Simulation summary

| Formula | Symmetry | System | Functional | Remark | Result |
|---|---|---|---|---|---|
| GaNiTa | F-43m | neutral tantalum on the gallium site, 24-atom host supercell | r2SCAN meta-GGA | - | mean outward shift of the defect site's first shell of neighbours 0.012 Å; largest shift of a host atom 0.043 Å |
| YIn3N4 | Pm-3m | neutral Y vacancy, 32-atom cell | r2SCAN meta-GGA | - | mean outward shift of the defect site's first shell of neighbours 0.063 Å; largest shift of a host atom 0.067 Å |
| Mg2Au4CuSn | R-3m | neutral Au vacancy (14-fold site), 32-atom cell | r2SCAN meta-GGA | - | mean outward shift of the defect site's first shell of neighbours -0.078 Å; largest shift of a host atom 0.945 Å |
| In2CoSc3 | P4/mmm | neutral indium on the cobalt site, 24-atom host supercell | r2SCAN meta-GGA | - | mean outward shift of the defect site's first shell of neighbours 0.134 Å; largest shift of a host atom 0.134 Å |
| Al6GaN3P4 | R3m | neutral nitrogen vacancy (next to 3 Al and 1 Ga), 42-atom host supercell | r2SCAN meta-GGA | - | mean outward shift of the defect site's first shell of neighbours 0.172 Å; largest shift of a host atom 0.730 Å |
| Ge5Si2C | Cm | neutral germanium on the silicon site (site 2 of 2), 32-atom host supercell | r2SCAN meta-GGA | - | mean outward shift of the defect site's first shell of neighbours 0.036 Å; largest shift of a host atom 0.038 Å |
| Zn8CdMgTe10 | P1 | neutral tellurium vacancy (site 7 of 10), 40-atom host supercell | r2SCAN meta-GGA | - | mean outward shift of the defect site's first shell of neighbours -0.078 Å; largest shift of a host atom 1.055 Å |
| GeGa4Se7 | Pc | neutral gallium vacancy (site 1 of 4), 48-atom host supercell | r2SCAN meta-GGA | - | mean outward shift of the defect site's first shell of neighbours -0.230 Å; largest shift of a host atom 0.963 Å |
| Bi2SnZr6 | P31m | neutral bismuth on the zirconium site (4-fold site), 27-atom host supercell | r2SCAN meta-GGA | - | mean outward shift of the defect site's first shell of neighbours 0.152 Å; largest shift of a host atom 0.172 Å |
| GaIn2As2Sb | P1 | neutral antimony vacancy (next to 1 Ga and 3 In), 36-atom host supercell | r2SCAN meta-GGA | - | mean outward shift of the defect site's first shell of neighbours -0.276 Å; largest shift of a host atom 0.712 Å |
| CuCo3Mg2O8 | R3m | neutral copper on the magnesium site (4-fold site), 28-atom host supercell | r2SCAN meta-GGA | - | mean outward shift of the defect site's first shell of neighbours 0.000 Å; largest shift of a host atom 0.025 Å |
| ZnRuMn2N | P4/mmm | neutral nitrogen vacancy, 40-atom host supercell | r2SCAN meta-GGA | - | mean outward shift of the defect site's first shell of neighbours -0.084 Å; largest shift of a host atom 0.145 Å |
| Zn8AgMg3 | P3m1 | neutral zinc vacancy (site 2 of 4), 36-atom host supercell | r2SCAN meta-GGA | doubtful: the result may have an error that comes from the set-up or the analysis | mean outward shift of the defect site's first shell of neighbours -0.112 Å |
| GaRh2V | P4/mmm | neutral vanadium on the gallium site, 32-atom host supercell | r2SCAN meta-GGA | - | mean outward shift of the defect site's first shell of neighbours -0.021 Å; largest shift of a host atom 0.027 Å |
| Al3Ru6TaTi2 | P-3m1 | neutral titanium vacancy, 36-atom host supercell | r2SCAN meta-GGA | - | mean outward shift of the defect site's first shell of neighbours -0.070 Å; largest shift of a host atom 0.150 Å |
| Sc5S7 | C2/m | neutral sulfur vacancy (site 4 of 4), 36-atom host supercell | r2SCAN meta-GGA | - | mean outward shift of the defect site's first shell of neighbours 0.175 Å; largest shift of a host atom 0.186 Å |